Computed values

Within r2SCAN+rVV10, Ni2AgSn (space group No. 40) is found to have a density of states within about 0.2 eV of the Fermi level of 0.610 states/eV per atom.
Zr4Ru2NiGa (space group No. 166) (+1.6% axial strain in the [0001] direction) was studied in LDA, where its density of states within about 0.2 eV of the Fermi level equals 0.791 states/eV per atom.
TiCo4Al5 (space group No. 123) was studied in r2SCAN, where its density of states within about 0.2 eV of the Fermi level equals 0.412 states/eV per atom.
Pd2AgSn (space group No. 123) was studied in PBEsol, where its density of states within about 0.2 eV of the Fermi level equals 0.553 states/eV per atom, its mean Fermi velocity equals 5.146 10⁵ m/s, its shear modulus (Hill average) equals 39.94 GPa, its Young's modulus (Hill average) equals 110.2 GPa, its elastic constant C11 equals 199.7 GPa and its elastic constant C12 equals 107.3 GPa.
CaRhSe3 (space group No. 63) ((001) plane strained biaxially by +2%) was studied in r2SCAN-L, where its density of states within about 0.2 eV of the Fermi level equals 0.648 states/eV per atom.
Within r2SCAN-L, PtInPb (space group No. 129) (using the PtAlIn cell parameters) is found to have a density of states within about 0.2 eV of the Fermi level of 0.304 states/eV per atom.
Within TM, Sc5Al3 (space group P4/mmm) is found to have a density of states within about 0.2 eV of the Fermi level of 0.814 states/eV per atom.
Within PBEsol, TaW2Al (space group No. 225) is found to have a density of states within about 0.2 eV of the Fermi level of 0.927 states/eV per atom and a mean Fermi velocity of 4.330 10⁵ m/s.
Within optB88-vdW, SnSiAs2 (space group No. 122) is found to have a density of states within about 0.2 eV of the Fermi level of 0.103 states/eV per atom.
Within SOGGA11, Cd5S3SeTe (space group No. 160) (at 2 GPa) is found to have a density of states within about 0.2 eV of the Fermi level of 0.102 states/eV per atom.
Within r2SCAN+D3(BJ), Hf2SnSe3Te3 (space group No. 156) (remark: doubtful: the average over energy may be far from the value at the Fermi level itself, and can even change the other way) is found to have a density of states within about 0.2 eV of the Fermi level of 0.170 states/eV per atom.
Within MS0, Ru2Te (space group P63/mmc) is found to have a density of states within about 0.2 eV of the Fermi level of 0.886 states/eV per atom.
Within HSE06, TiZnAl (space group No. 194) (+1% axial strain in the [1-100] direction) (remark: doubtful) is found to have a density of states within about 0.2 eV of the Fermi level of 0.204 states/eV per atom.
Within LDA, CsTlTaCl6 (space group No. 156) ((0001) plane strained biaxially by -1.5%) is found to have a density of states within about 0.2 eV of the Fermi level of 1.004 states/eV per atom.
FeZn2Al3Ga3 (space group P-62m) was studied in PBEsol+SOC, where its density of states within about 0.2 eV of the Fermi level equals 0.457 states/eV per atom.
Within r2SCAN+SOC, La2Zn5Ga3 (space group No. 115) (remark: doubtful) is found to have a density of states within about 0.2 eV of the Fermi level of 0.326 states/eV per atom.
D022 TaAl3 was studied in TPSS, where its density of states within about 0.2 eV of the Fermi level equals 0.168 states/eV per atom and its mean Fermi velocity equals 3.280 10⁵ m/s.
Within PBEsol, Cu2GeTe3 (space group No. 44) (+0.5% axial strain in the [001] direction) is found to have a density of states within about 0.2 eV of the Fermi level of 0.176 states/eV per atom, an energy relative to the unstrained cell of 0.059 meV/atom and a uniaxial stress, positive in tension of 0.189 GPa.
V2WSi6 (space group No. 21) (-2% axial strain in the [001] direction) was studied in r2SCAN, where its density of states within about 0.2 eV of the Fermi level equals 0.370 states/eV per atom and its uniaxial stress, positive in tension equals -9.488 GPa.
Within PBEsol, V6MoFe (space group No. 123) is found to have a density of states within about 0.2 eV of the Fermi level of 0.966 states/eV per atom.
CoPdHf3Si4 (space group No. 8) was studied in LDA, where its density of states within about 0.2 eV of the Fermi level equals 0.493 states/eV per atom.
Nb4LiAlC2 (space group No. 187) (using the Nb4ZnAlC2 cell parameters) was studied in BLYP, where its density of states within about 0.2 eV of the Fermi level equals 0.613 states/eV per atom.
NbSn2Se3S3 (space group No. 146) was studied in rev-vdW-DF2, where its density of states within about 0.2 eV of the Fermi level equals 0.246 states/eV per atom.
LaZn2GaAl (space group No. 44) (at 2 GPa) was studied in r2SCAN, where its density of states within about 0.2 eV of the Fermi level equals 0.277 states/eV per atom.
GeSi4C4Sn (space group No. 8) was studied in r2SCAN, where its density of states within about 0.2 eV of the Fermi level equals 0.073 states/eV per atom.
Within HSE06, ReGe (space group P213) (on the lattice of MnGe) is found to have a density of states within about 0.2 eV of the Fermi level of 0.395 states/eV per atom.
LaAl2Si2 (space group P-3m1) was studied in BEEF-vdW, where its density of states within about 0.2 eV of the Fermi level equals 0.406 states/eV per atom.
Y2SnC (space group P63/mmc) was studied in HSE06, where its density of states within about 0.2 eV of the Fermi level equals 0.271 states/eV per atom.
HfAu2 (space group No. 139) (at 6 GPa) was studied in WC, where its density of states within about 0.2 eV of the Fermi level equals 0.471 states/eV per atom and its mean Fermi velocity equals 2.959 10⁵ m/s.
Sn2SSe (space group No. 115) was studied in GAM (remark: doubtful: it relaxed to a cell whose proportions differ from the given one's by over 8%), where its density of states within about 0.2 eV of the Fermi level equals 0.752 states/eV per atom and its mean Fermi velocity equals 3.418 10⁵ m/s.
CaLaFe4Pb4 (space group No. 123) was studied in AM05, where its density of states within about 0.2 eV of the Fermi level equals 0.807 states/eV per atom, its spin polarisation near the Fermi level equals -28.31 % and its largest spin moment on one atom equals 2.730 μB.
IrCoAl2 (space group No. 123) ((001) plane strained biaxially by +1%) was studied in PBEsol, where its density of states within about 0.2 eV of the Fermi level equals 0.324 states/eV per atom, its mean Fermi velocity equals 3.867 10⁵ m/s, its spin polarisation near the Fermi level equals 12.92 %, its largest spin moment on one atom equals 0.271 μB, its energy relative to the unstrained cell equals 2.878 meV/atom and its mean in-plane stress, positive in tension equals 3.829 GPa.